r²SCAN run on GeSiC2 in P3m1, trigonal (remark: without LO-TO splitting) finished: highest zone-center phonon = 813 cm⁻¹